Calculated properties

## Co4Ni3Pd3 [P3m1, trigonal], +1% [11-20] uniaxial strain
EAM (force field) results
strain energy per atom: 0.574 meV/atom
uniaxial tensile stress (negative in compression): 1.450 GPa

## double perovskite La2NaO6Ta, +2.4% equibiaxial strain in (100)
PBEsol results
strain energy per atom: 9.115 meV/atom
⟨σ∥⟩ (tension positive): 4.568 GPa

## Al6ScY2Zn6 [Fmmm, orthorhombic], -1.2% [001] uniaxial strain
PET-OMat-S (machine-learned potential) results
strain energy per atom: 1.036 meV/atom
uniaxial tensile stress (negative in compression): -1.513 GPa

## AgLaO8SSe [P3m1, trigonal], under biaxial strain of +2.4% in the (0001) plane, other dimensions fixed
PBEsol results
strain energy per atom: 6.690 meV/atom
⟨σ∥⟩ (tension positive): 2.912 GPa

## CoNi2Pd [P4/mmm, tetragonal], under biaxial strain of +2% in the (001) plane, other dimensions fixed
EAM (force field) results
strain energy per atom: 9.590 meV/atom
⟨σ∥⟩ (tension positive): 5.985 GPa

## NiAs-type aluminum phosphide [P6_3/mmc, hexagonal], under biaxial strain of -2.25% in the (11-20) plane, other dimensions fixed
PET-OMAD-S (machine-learned potential) results
strain energy per atom: 13.31 meV/atom
⟨σ∥⟩ (tension positive): -6.210 GPa

## B2O6PbSr [R-3, rhombohedral], -1.5% equibiaxial strain in (0001)
r2SCAN results
strain energy per atom: 3.695 meV/atom
⟨σ∥⟩ (tension positive): -2.918 GPa

## trigonal Se [P3121], +2.25% shear strain between [0001] and [1-100]
PET-MAD-S 1.6+D3(BJ) (machine-learned potential) results
strain energy per atom: 0.677 meV/atom
shearing stress: 0.355 GPa

## ordered Zn0.6Hg0.4S0.8Te0.2 [Imm2, orthorhombic], under biaxial strain of +1.6% in the (001) plane, other dimensions fixed
r2SCAN results
strain energy per atom: 4.769 meV/atom
⟨σ∥⟩ (tension positive): 2.046 GPa

## FMg6NSi2 [Fm-3m, cubic], -1.6% equibiaxial strain in (111)
HSE06 results
strain energy per atom: 4.197 meV/atom
⟨σ∥⟩ (tension positive): -2.786 GPa

## Sr6AsP2At3 [C2/m], +2% uniaxial strain along [100], other dimensions held
PBEsol results
strain energy per atom: 2.439 meV/atom
uniaxial tensile stress (negative in compression): 1.152 GPa

## CoCu8Ti7 [Pmm2, orthorhombic], uniaxial [001] strain of +3%, laterally clamped
EAM (force field) results
strain energy per atom: 4.678 meV/atom
uniaxial tensile stress (negative in compression): 3.264 GPa